First-principles data

Compound & Space group & System & Method & Remark & Result \\
\hline
AgCu$_2$SbTe$_4$ & I$\bar{4}$2m, no. 121 & - & GAM & - & mean density of states in a window of roughly ±0.4 eV centred on E$_F$ 0.371 states/eV per atom \\
PdBr3 & C2/m & sheet, 3 layers & r2SCAN+D3(BJ)-ATM & - & work function Φ 5.99 eV \\
In3GaBNP4 & Cm & - & DFT-PBEsol & - & mean Ga NN distance 2.145 Å; mean In NN distance 2.406 Å \\
PtAgCu$_2$ & P4/mmm, no. 123 & substitutional Li impurity at the Ag site, 1 in 8 & r2SCAN+rVV10 & - & ΔE$_{sub}$ -0.27 eV \\
KCNS(010) surface & Pbcm, no. 57 & 16.4 Å film & DFT-PBEsol & - & E$_{surf}$ 0.18 J m-2 \\
indium orthotantalate (InTaO$_4$) & Cmmm, no. 65 & (100) slab, 13.5 Å film & DFT-HSE06 & - & computed energy gap 2.35 eV \\
Cu$_6$Ru$_6$Nb$_3$Ir & P3m1, no. 156 & - & PET-OMat-S (machine-learned potential) & - & formation enthalpy 0.01 eV/atom \\
Sr2Pt3AgSn4 & P-4m2 & - & r2SCAN+D3(BJ) & - & mean density of states in a window of roughly ±0.4 eV centred on E$_F$ 0.415 states/eV per atom \\
3R-ScCuO$_2$(11$\bar{2}$0) surface & - & 4.8 Å film & vdW-DF3-opt2 & - & ionization energy 4.44 eV \\
Mg$_2$Pd$_2$In$_3$ & C2/m, no. 12 & - & MACE-MPA-0 (machine-learned potential) & - & volume per atom 21.0 Å³ per atom \\
InAl$_3$P$_2$As$_2$ & Pm, no. 6 & neutral Al monovacancy (site 2 of 3), 32-atom cell & DFT-r2SCAN & - & computed widest DOS gap near the Fermi level E$_F$ 0.980 eV; computed HOMO-LUMO gap 0.000 eV \\
CoNi$_2$Cu$_3$Al$_6$ & Cmmm, no. 65 & substitutional Cd impurity at the Al site (8-fold site), 8.33% Cd & DFT-HSE06 & - & mean density of states in a window of roughly ±0.4 eV centred on E$_F$ 0.216 states/eV per atom; spin polarisation of the electronic states near the Fermi level -12.42 %; net magnetic moment of the simulation cell (spin only) 2.625 μ_B; largest on-site spin moment 1.417 μ_B \\
In$_2$Ga$_3$N$_5$ & Imm2, no. 44 & neutral Ga on the In site, 30-atom cell, from the pure elements & PET-OMat-S (machine-learned potential) & - & ΔE$_f$ -1.03 eV \\
BaSr$_2$Pd & Cmcm, no. 63 & - & DFT-PBEsol & - & mean density of states in a window of roughly ±0.4 eV centred on E$_F$ 0.727 states/eV per atom \\
Au$_5$Ag$_4$In$_6$ & Cm, no. 8 & substitutional Ge impurity at the In site (site 1 of 6), 1 in 18 & DFT-r2SCAN & - & ΔE$_{sub}$ 0.63 eV \\
CaMgAu$_4$In$_2$(11$\bar{2}$0) surface & R$\bar{3}$m, no. 166 & 11.9 Å film & DFT-r2SCAN & - & mean density of states in a window of roughly ±0.2 eV centred on E$_F$ 0.323 states/eV per atom \\
TlCrVI$_6$(11$\bar{2}$0) surface & P312, no. 149 & 10.6 Å film & MACE-MPA-0 (machine-learned potential) & - & E$_{surf}$ 0.13 J m-2 \\
TaFe$_2$Sn & Fm$\bar{3}$m, no. 225 & neutral Fe monovacancy, 32-atom cell & DFT-r2SCAN & not the ground state & mean density of states in a window of roughly ±0.4 eV centred on E$_F$ 0.849 states/eV per atom; spin polarisation of the electronic states near the Fermi level -59.33 %; net magnetic moment of the simulation cell (spin only) 24.25 μ_B; largest on-site spin moment 2.328 μ_B \\
CaYO$_2$Cl & C2/m, no. 12 & substitutional Br impurity at the Cl site, 1 in 6 & SevenNet-l3i5+D3(BJ) (machine-learned potential) & - & ΔE$_{sub}$ 0.32 eV \\
K$_2$Sb$_2$SeTe$_3$ & P1, no. 1 & neutral Se on the Te site (site 2 of 3), 32-atom cell, from the pure elements & r2SCAN+rVV10 & - & ΔE$_f$ -0.45 eV \\
Cs$_3$Li$_2$Br$_5$ & Imm2, no. 44 & neutral Li interstitial, 30-atom cell & r2SCAN+rVV10 & - & net magnetic moment of the simulation cell (spin only) 1 μ_B; largest on-site spin moment 0.107 μ_B \\
Sc$_4$Ru$_3$Fe & I4/mmm, no. 139 & - & DFT-PBEsol & - & elastic modulus C$_{13}$ 93.49 GPa; elastic modulus C$_{33}$ 225.0 GPa; elastic modulus C$_{44}$ 47.39 GPa; largest on-site spin moment 1.535 μ_B; polycrystalline Poisson's ratio ν (Hill average) 0.329; longitudinal wave speed c$_L$ in a polycrystal 5.359 km s⁻¹ \\
CsBr$_2$ & C2/m, no. 12 & - & DFT-r2SCAN & - & computed energy gap 2.21 eV \\
BaHg$_2$(110) surface & Imma, no. 74 & 10.8 Å film & WC & - & E$_{surf}$ 1.10 J m-2 \\